Calculations on Sr4GeI4 (space group C2/m) with HSE yield a calculated band gap Eg of 0.94 eV. Calculations on Ag₃GeI₂F₆ (space group C2/m) with r²SCAN yield a PDOS(EF) of silver 4d orbitals per eV per atom of Ag of 0.57, a PDOS(EF) of germanium 4s orbitals per eV per atom of Ge of 0.001, a PDOS(EF) of germanium 4p orbitals per eV per atom of Ge of 0.005, a PDOS(EF) of iodine 5p orbitals per eV per atom of I of 1.51 and a PDOS(EF) of fluorine 2p orbitals per eV per atom of F of 0.069. With r²SCAN, we obtain for Y₂Pd₃PtAl₂ (space group P3m1) a density of states at the Fermi level of 0.53 per eV per atom. With r2SCAN+U, we obtain for parageorgbokiite (Cu₅O₂(SeO₃)₂Cl₂) a shortest Se–O bond length of 1.69 Å, a shortest Cu–O bond length of 1.94 Å and a shortest Cu–Cl bond length of 2.27 Å. Calculations on Ti₂Co₂Ga (space group P4/mbm) with r²SCAN yield a reflectivity at 450 nm of 57 %, a reflectivity at 550 nm of 58 %, a reflectivity at 633 nm of 56 % and a reflectivity at 650 nm of 56 %. Calculations on SrPd2Zn2 (space group I4/mmm) with r²SCAN yield a 4d orbital population per Pd atom (occupied states) of 9.6, a Pd 4d-band center vs. EF (occupied states) of -3.04 eV, a 3d orbital population per Zn atom (occupied states) of 10 and a Zn 3d-band center vs. EF (occupied states) of -7.31 eV. With r²SCAN, we obtain for double perovskite Ba2CdWO6 (space group Fm-3m) an electron band mass of 1.90 m_e. With r²SCAN, we obtain for Pd₄SnSi₃ (space group Pm) a reflectivity at 450 nm of 52 %, a reflectivity at 550 nm of 53 %, a reflectivity at 633 nm of 52 % and a reflectivity at 650 nm of 51 %. With r²SCAN, we obtain for LiBO2 (space group I-42d) a linear pressure coefficient of Eg of 8.5 meV/GPa, a calculated bandgap volume deformation potential αV of -1.46 eV, a calculated hydrostatic deformation potential of the lowest direct gap (dE/d ln V) of 0.14 eV and a modulus of hydrostatic compression of 172 GPa. With r2SCAN+rVV10, we obtain for Ba₂CaIr (space group Immm) a 5p orbital population per Ba atom (occupied states) of 6.0, a Ba 5p-band center vs. EF (occupied states) of -13.82 eV, a 5d orbital population per Ir atom (occupied states) of 8.9 and an Ir 5d-band center vs. EF (occupied states) of -1.78 eV. Calculations on Nd₃GaO₆ (space group Cmc2₁) with r²SCAN yield a 2p orbital population per O atom (occupied states) of 4.9 and a DOS-weighted average of E − E_VBM over occupied O 2p states of -1.52 eV. Calculations on MgCd₂Se₂S (space group Cmc2₁) with r2SCAN+rVV10 yield an electron band mass of 0.18 m_e. With r2SCAN+rVV10, we obtain for SiSeS (space group Ima2) an electric field gradient Vzz at Si of -0.36 ×10²¹ V/m², an EFG asymmetry parameter η at the Si site of 0.41, an electric field gradient Vzz at Se of -31.7 ×10²¹ V/m², an EFG asymmetry parameter η at the Se site of 0.42, an electric field gradient Vzz at S of -12.8 ×10²¹ V/m² and an EFG asymmetry parameter η at the S site of 0.67. Calculations on Hf2Co3Ru (space group R-3m) with r²SCAN yield a N(EF) with SOC of 0.83 per eV per atom and a spin-orbit-corrected cohesive energy E_coh of 5.67 eV/atom. Calculations on BaAu₂Al₃ (space group C2/m) with r²SCAN yield a shortest Au–Al bond length of 2.54 Å and a shortest Ba–Au bond length of 3.47 Å. Calculations on Sc4ZrSb5 (space group Immm) with r2SCAN+rVV10 yield a 3d orbital population per Sc atom (occupied states) of 1.8, a Sc 3d-band center vs. EF (occupied states) of -2.46 eV, a 4d orbital population per Zr atom (occupied states) of 3.0, a Zr 4d-band center vs. EF (occupied states) of -2.77 eV, a 5s orbital population per Sb atom (occupied states) of 1.6 and a Sb 5s-band center vs. EF (occupied states) of -9.73 eV. Calculations on Li3AgO3 (space group P42/mnm) with r²SCAN yield a formation energy from the elements of -1.43 eV/atom. With r²SCAN, we obtain for Ba4EuPt3O12 (space group C2/m) a 5p orbital population per Ba atom (occupied states) of 5.9, a Ba 5p-band center vs. EF (occupied states) of -11.68 eV, a 5d orbital population per Eu atom (occupied states) of 1.4, a Eu 5d-band center vs. EF (occupied states) of -3.35 eV, a 4f orbital population per Eu atom (occupied states) of 6.2 and a Eu 4f-band center vs. EF (occupied states) of -1.18 eV. Calculations on ZnIn2Ga8 (space group P4/mmm) with r²SCAN yield a calculated band gap Eg of 0.00 eV. With r2SCAN+U, we obtain for Ac₃MnGa₂O₉ (space group C2/m) an electric field gradient Vzz at Mn of -5.05 ×10²¹ V/m², an EFG asymmetry parameter η at the Mn site of 0.04, a magnitude of CQ(Mn) of 40.3 MHz, a highest nuclear quadrupole resonance frequency of manganese of 12.1 MHz, an electric field gradient Vzz at Ga of -2.75 ×10²¹ V/m² and an EFG asymmetry parameter η at the Ga site of 0.05. Calculations on Rb2KNaH4 (space group Cmcm) with r2SCAN shifted to the HSE06 gap yield a refractive index na at 589 nm of 1.64, a n (E ∥ b, λ = 589 nm) of 1.64 and a refractive index along the c axis at 589 nm of 1.63. Calculations on Ca₂Ni₃PtP₄ (space group P-4m2) with HSE yield a calculated band gap with SOC of 0.00 eV. With r2SCAN+rVV10, we obtain for Rb₂Ga₂Te₃ (space group C2/m) an energy above the hull (EAH) of 0.0 meV atom⁻¹, an atomisation energy per atom of 3.02 eV/atom, a density ρ of 4.57 g/cm³ and a heat of formation with spin-orbit effects included of -0.838 eV/atom. Calculations on BaCuBi₂ (space group Cmcm) with r2SCAN+rVV10 yield a Drude plasma energy ħΩ_p of 4.54 eV, a vF,rms of 8.41 ×10⁵ m/s, a λ × ρ0 of 21.7 ×10⁻¹⁶ Ω m², a minimum unscreened plasma frequency of 1.60 eV, a maximum plasma frequency of 6.13 eV and a figure of merit ρλ along the optimal transport axis of 12.5 ×10⁻¹⁶ Ω m². With HSE, we obtain for half-Heusler TiPtGe (space group F-43m) a calculated band gap Eg of 1.63 eV. Calculations on LaRh₆SiAs₃ (space group P-6m2) with r²SCAN yield an average Bader volume of La of 19.2 Å^3, an average Bader volume of Rh of 16.0 Å^3, an average Bader volume of Si of 9.9 Å^3 and an average Bader volume of As of 15.5 Å^3. With r²SCAN, we obtain for Ta₄C₃N (space group Pm-3m) an average Bader charge of Ta of 2.00 e, an average Bader charge of C of -2.04 e and an average Bader charge of N of -1.88 e. Calculations on Ba₂CaIn₂O₆ (space group I4/mmm) with r²SCAN yield a second-order elastic constant C11 of 186 GPa, a second-order elastic constant C12 of 112 GPa, a second-order elastic constant C13 of 55.1 GPa, a second-order elastic constant C33 of 169 GPa, a second-order elastic constant C44 of 29.2 GPa and a second-order elastic constant C66 of 84.6 GPa. With r²SCAN, we obtain for Ag6Zn5Al (space group Cmmm) a CIE L* of 81, a CIELAB red-green coordinate a* of 0.00, a CIELAB yellow-blue coordinate b* of -3 and a chroma in the CIE L*a*b* colour space of 3. Calculations on La9In3O2 (space group P-3m1) with r²SCAN yield a formation energy from the elements of -1.19 eV/atom. With r²SCAN, we obtain for rock-salt LaN a shortest La–N bond length of 2.65 Å. Calculations on UNiSb₂ (space group P4/nmm) with r²SCAN yield an average Bader charge of U of 1.48 e, an average Bader charge of Ni of -0.38 e and an average Bader charge of Sb of -0.55 e.